## Sc6Mg2CN [Fm-3m]
DFT (r2SCAN) results
wavelength of the dip in reflectivity: 460 nm
reflectance at the dip minimum: 43 %

## Ru3RhGa4 [Pmmm]
DFT (r2SCAN) results
wavelength of the dip in reflectivity: 660 nm
reflectance at the dip minimum: 32 %

## CoTi₆Te₂ [No. 189]
DFT (r2SCAN) results
wavelength of the dip in reflectivity: 540 nm
reflectance at the dip minimum: 48 %

## PtTi₆Te₂ [No. 189]
DFT (r2SCAN) results
wavelength of the dip in reflectivity: 490 nm
reflectance at the dip minimum: 49 %

## Al₃Ga₂Zn₃ [No. 63]
DFT (r2SCAN) results
wavelength of the dip in reflectivity: 670 nm
reflectance at the dip minimum: 79 %

## TiHfCSb [No. 187]
DFT (r2SCAN) results
wavelength of the dip in reflectivity: 420 nm
reflectance at the dip minimum: 38 %

## AgNi₂Sc [No. 123]
DFT (r2SCAN) results
wavelength of the dip in reflectivity: 420 nm
reflectance at the dip minimum: 56 %

## Pd₂ZrY [No. 123]
DFT (r2SCAN) results
wavelength of the dip in reflectivity: 410 nm
reflectance at the dip minimum: 24 %

## Cu₅ZrY₄ [No. 123]
DFT (r2SCAN) results
wavelength of the dip in reflectivity: 410 nm
reflectance at the dip minimum: 32 %

## Zn₂IrMg₂ [No. 15]
DFT (r2SCAN) results
wavelength of the dip in reflectivity: 410 nm
reflectance at the dip minimum: 46 %

## CaAg4Al6 [P-6m2]
DFT (r2SCAN) results
wavelength of the dip in reflectivity: 520 nm
reflectance at the dip minimum: 61 %

## FePtAu2 [P4mm]
DFT (r2SCAN) results
wavelength of the dip in reflectivity: 440 nm
reflectance at the dip minimum: 54 %

## InZnBa₂N [No. 11]
r2SCAN+rVV10 results
wavelength of the dip in reflectivity: 420 nm
reflectance at the dip minimum: 26 %

## Sn₄AuNiSr₂ [No. 38]
DFT (r2SCAN) results
wavelength of the dip in reflectivity: 540 nm
reflectance at the dip minimum: 45 %

## ZnRu₂U [No. 123]
DFT (r2SCAN) results
wavelength of the dip in reflectivity: 460 nm
reflectance at the dip minimum: 51 %

## Fe₅Mo [No. 216]
DFT (r2SCAN) results
wavelength of the dip in reflectivity: 460 nm
reflectance at the dip minimum: 53 %